{"formula": "Cd3STe2", "sg": "#44", "case": "neutral lithium in an interstitial position, periodic cell with 30 atoms", "xc": "HSE06 hybrid DFT", "theoretical maximum bandgap in the neighbourhood of the Fermi energy [eV]": 1.323, "theoretical energy gap between occupied and unoccupied states [eV]": 0.000}
{"formula": "MgCdSe2", "sg": "P3m1", "case": "neutral Se vacancy (site 6 of 6), 48-atom cell", "xc": "DFT (PBEsol)", "theoretical maximum bandgap in the neighbourhood of the Fermi energy [eV]": 0.723, "theoretical energy gap between occupied and unoccupied states [eV]": 0.723}
{"formula": "Ga7Te10", "sg": "#155", "case": "nickel on the gallium site (site 1 of 3), substituted fraction x = 1/14", "xc": "r²SCAN+rVV10", "theoretical maximum bandgap in the neighbourhood of the Fermi energy [eV]": 0.667, "theoretical energy gap between occupied and unoccupied states [eV]": 0.000}
{"formula": "SnSTe", "sg": "#5", "case": "neutral oxygen in an interstitial position, periodic cell with 36 atoms", "xc": "r2SCAN meta-GGA", "theoretical maximum bandgap in the neighbourhood of the Fermi energy [eV]": 1.226, "theoretical energy gap between occupied and unoccupied states [eV]": 1.226}
{"formula": "wurtzite AlN", "sg": "P63mc", "case": "Ag substituting for Al, 1 in 36", "xc": "DFT (PBEsol)", "theoretical maximum bandgap in the neighbourhood of the Fermi energy [eV]": 2.973, "theoretical energy gap between occupied and unoccupied states [eV]": 0.000, "expt.": "undoped AlN (P63mc): band gap = 6.28 eV"}
{"formula": "MgCoCrS4", "sg": "#74", "case": "phosphorus on the sulfur site (next to 2 Co, 1 Cr and 1 Mg), substituted fraction x = 1/16", "xc": "HISS", "remark": "doubtful: the run may have ended in a false, metastable or unconverged electronic or spin state", "theoretical maximum bandgap in the neighbourhood of the Fermi energy [eV]": 1.016, "theoretical energy gap between occupied and unoccupied states [eV]": 1.016, "total magnetization of the cell [Bohr magnetons]": 13, "largest atomic spin magnetic moment [Bohr magnetons]": 3.050}
{"formula": "In3Ga5P8", "sg": "#8", "xc": "HSE06 hybrid DFT", "theoretical maximum bandgap in the neighbourhood of the Fermi energy [eV]": 1.688, "theoretical energy gap between occupied and unoccupied states [eV]": 1.688}
{"formula": "Zn4HfSnO8", "sg": "P2/m", "xc": "HSE06 hybrid DFT", "theoretical maximum bandgap in the neighbourhood of the Fermi energy [eV]": 3.420, "theoretical energy gap between occupied and unoccupied states [eV]": 3.420}